wurtzite-type ZnS, cell relaxed to zero stress by DFT-PBEsol (remark: not checked against measurements) → static relative permittivity εr normal to c at constant strain 8.66, c-axis static dielectric constant, strain-clamped 9.20, εxx^∞ (x ⊥ c) 5.98, ion-clamped dielectric constant parallel to c 6.11
wurtzite-structure AlN containing 12.5 at.% strontium and 12.5 at.% titanium relative to total cations, no applied stress, one SQS realization with cell contents Al36Sr6Ti6N48 by DFT-PBEsol → static relative permittivity εr normal to c at constant strain 11.01, c-axis static dielectric constant, strain-clamped 12.81
wurtzite-structure GaN containing 12.5 at.% lithium and 25 at.% silicon relative to total cations, no applied stress, one SQS realization with cell contents Ga30Si12Li6N48 by r²SCAN+rVV10 (remark: not checked against measurements) → static relative permittivity εr normal to c at constant strain 9.54, c-axis static dielectric constant, strain-clamped 10.48
cerium-doped wurtzite Zn0.67Mg0.33O (2.08% of the cation sites) with 2.08% compensating cation vacancies, no applied stress, one SQS realization with cell contents Zn30Mg16CeO48 by DFT-r2SCAN (remark: not checked against measurements) → static relative permittivity εr normal to c at constant strain 8.55, c-axis static dielectric constant, strain-clamped 9.09
wurtzite-structure GaN containing 4.17 at.% lithium and 8.33 at.% zirconium relative to total cations, no applied stress, one SQS realization with cell contents Ga42Zr4Li2N48 by DFT-PBEsol (remark: not checked against measurements) → static relative permittivity εr normal to c at constant strain 10.87, c-axis static dielectric constant, strain-clamped 12.61
scandium-doped wurtzite AlN (41.7% of cation sites), (0001) film, εxx = εyy = +3%, single SQS cell (Al28Sc20N48) by r²SCAN+rVV10 (remark: not checked against measurements) → static relative permittivity εr normal to c at constant strain 10.26, c-axis static dielectric constant, strain-clamped 20.09
indium-doped wurtzite Al0.67Sc0.33N (12.5% of cation sites), no applied stress, one SQS realization with cell contents Al26Sc16In6N48 by r²SCAN+rVV10 → static relative permittivity εr normal to c at constant strain 9.83, c-axis static dielectric constant, strain-clamped 13.25
cadmium-doped wurtzite ZnO (16.7% of cation sites), no applied stress, one SQS realization with cell contents Zn40Cd8O48 by DFT-r2SCAN (remark: not checked against measurements) → static relative permittivity εr normal to c at constant strain 9.41, c-axis static dielectric constant, strain-clamped 10.32
wurtzite-structure AlN containing 16.7 at.% zinc and 16.7 at.% hafnium relative to total cations, (0001) film, εxx = εyy = -2%, single SQS cell (Al32Zn8Hf8N48) by DFT-r2SCAN (remark: not checked against measurements) → static relative permittivity εr normal to c at constant strain 9.29, c-axis static dielectric constant, strain-clamped 11.99
wurtzite-structure AlN containing 12.5 at.% strontium and 12.5 at.% silicon relative to total cations, no applied stress, one SQS realization with cell contents Al36Sr6Si6N48 by DFT-r2SCAN → static relative permittivity εr normal to c at constant strain 9.45, c-axis static dielectric constant, strain-clamped 10.30
wurtzite GaN with Mg on 16.7% of the cation sites and Ta on 8.33% of the cation sites, stress-free, one quasi-random Ga36Mg8Ta4N48 cell by DFT-r2SCAN (remark: not checked against measurements) → static relative permittivity εr normal to c at constant strain 10.13, c-axis static dielectric constant, strain-clamped 11.39
yttrium-doped wurtzite Ga0.75Sc0.25N (8.33% of cation sites), no applied stress, one SQS realization with cell contents Ga32Sc12Y4N48 by DFT-PBEsol (remark: not checked against measurements) → static relative permittivity εr normal to c at constant strain 11.54, c-axis static dielectric constant, strain-clamped 14.82
antimony-doped wurtzite GaN (33.3% of cation sites), no applied stress, one SQS realization with cell contents Ga32Sb16N48 by DFT-PBEsol (remark: not checked against measurements) → static relative permittivity εr normal to c at constant strain 19.77, c-axis static dielectric constant, strain-clamped 28.42
wurtzite AlN with Zn on 16.7% of the cation sites and Hf on 16.7% of the cation sites, stress-free, one quasi-random Al32Zn8Hf8N48 cell by DFT-r2SCAN → static relative permittivity εr normal to c at constant strain 9.51, c-axis static dielectric constant, strain-clamped 12.98
lanthanum-doped wurtzite AlN (33.3% of cation sites), (0001) film, εxx = εyy = 0%, single SQS cell (Al32La16N48) by r²SCAN+rVV10 (remark: not checked against measurements) → static relative permittivity εr normal to c at constant strain 16.01, c-axis static dielectric constant, strain-clamped 17.79
wurtzite-structure AlN containing 16.7 at.% zinc and 16.7 at.% titanium relative to total cations, (0001) film, εxx = εyy = -3%, single SQS cell (Al32Zn8Ti8N48) by DFT (LDA) (remark: not checked against measurements) → static relative permittivity εr normal to c at constant strain 10.07, c-axis static dielectric constant, strain-clamped 11.70
wurtzite-structure Al0.75Sc0.25N containing 4.17 at.% calcium and 4.17 at.% silicon relative to total cations, no applied stress, one SQS realization with cell contents Al32Sc12Si2Ca2N48 by DFT-PBEsol → static relative permittivity εr normal to c at constant strain 9.91, c-axis static dielectric constant, strain-clamped 13.26
boron-doped wurtzite Al0.67Sc0.33N (16.7% of cation sites), (0001) film, εxx = εyy = +1%, single SQS cell (Al24Sc16B8N48) by DFT-PBEsol (remark: not checked against measurements) → static relative permittivity εr normal to c at constant strain 11.86, c-axis static dielectric constant, strain-clamped 19.28
lanthanum-doped wurtzite Al0.67Sc0.33N (4.17% of cation sites), no applied stress, one SQS realization with cell contents Al30Sc16La2N48 by DFT-r2SCAN → static relative permittivity εr normal to c at constant strain 10.38, c-axis static dielectric constant, strain-clamped 14.39
wurtzite AlN with Zn on 8.33% of the cation sites and Hf on 8.33% of the cation sites, (0001) film at -2% biaxial strain, one quasi-random Al40Zn4Hf4N48 cell by DFT-PBEsol (remark: not checked against measurements) → static relative permittivity εr normal to c at constant strain 8.86, c-axis static dielectric constant, strain-clamped 11.52
O-doped wurtzite Al0.75Sc0.25N with O on 12.5% of anion sites and charge-compensating vacancies on 4.17% of cation sites, no applied stress, one SQS realization with cell contents Al34Sc12N42O6 by DFT-HSE06 → static relative permittivity εr normal to c at constant strain 8.56, c-axis static dielectric constant, strain-clamped 11.48
wurtzite-structure Al0.67Sc0.33N containing 8.33 at.% calcium and 8.33 at.% silicon relative to total cations, no applied stress, one SQS realization with cell contents Al24Sc16Si4Ca4N48 by DFT (LDA) → static relative permittivity εr normal to c at constant strain 10.48, c-axis static dielectric constant, strain-clamped 15.09
wurtzite-phase Zn0.67Mg0.33O in which sulfur occupies 2.08% of the anion positions, no applied stress, one SQS realization with cell contents Zn32Mg16O47S by r²SCAN+rVV10 (remark: not checked against measurements) → static relative permittivity εr normal to c at constant strain 7.34, c-axis static dielectric constant, strain-clamped 8.35
antimony-doped wurtzite AlN (33.3% of cation sites), no applied stress, one SQS realization with cell contents Al32Sb16N48 by DFT-r2SCAN (remark: the gap is narrow, which makes responses unsure; linear only in small fields) → static relative permittivity εr normal to c at constant strain 24.65, c-axis static dielectric constant, strain-clamped 27.95
silicon-doped wurtzite Al0.75Sc0.25N (6.25% of the cation sites) with 2.08% compensating cation vacancies, (0001) film, εxx = εyy = -1%, single SQS cell (Al32Sc12Si3N48) by DFT (LDA) (remark: not checked against measurements) → static relative permittivity εr normal to c at constant strain 9.53, c-axis static dielectric constant, strain-clamped 12.41
wurtzite-structure AlN containing 4.17 at.% calcium and 2.08 at.% tantalum relative to total cations, no applied stress, one SQS realization with cell contents Al45Ca2TaN48 by DFT-PBEsol → static relative permittivity εr normal to c at constant strain 8.69, c-axis static dielectric constant, strain-clamped 10.52
indium-doped wurtzite GaN (8.33% of cation sites), (0001) film, εxx = εyy = 0%, single SQS cell (Ga44In4N48) by DFT-r2SCAN (remark: not checked against measurements) → static relative permittivity εr normal to c at constant strain 9.89, c-axis static dielectric constant, strain-clamped 10.97
wurtzite AlN with Sc on 27.1% of the cation sites, stress-free, one quasi-random Al35Sc13N48 cell by DFT-r2SCAN → static relative permittivity εr normal to c at constant strain 9.17, c-axis static dielectric constant, strain-clamped 12.07
hafnium-doped wurtzite Al0.75Sc0.25N (6.25% of the cation sites) with 2.08% compensating cation vacancies, (0001) film, εxx = εyy = -3%, single SQS cell (Al32Sc12Hf3N48) by DFT (LDA) (remark: not checked against measurements) → static relative permittivity εr normal to c at constant strain 9.69, c-axis static dielectric constant, strain-clamped 13.66
neodymium-doped wurtzite AlN (16.7% of cation sites), no applied stress, one SQS realization with cell contents Al40Nd8N48 by DFT-HSE06 → static relative permittivity εr normal to c at constant strain 9.92, c-axis static dielectric constant, strain-clamped 11.90
wurtzite-phase GaN in which arsenic occupies 2.08% of the anion positions, fully relaxed Ga48N47As supercell by DFT-PBEsol (remark: not checked against measurements) → static relative permittivity εr normal to c at constant strain 10.39, c-axis static dielectric constant, strain-clamped 11.54
neodymium-doped wurtzite GaN (8.33% of cation sites), no applied stress, one SQS realization with cell contents Ga44Nd4N48 by DFT-r2SCAN (remark: not checked against measurements) → static relative permittivity εr normal to c at constant strain 10.65, c-axis static dielectric constant, strain-clamped 12.02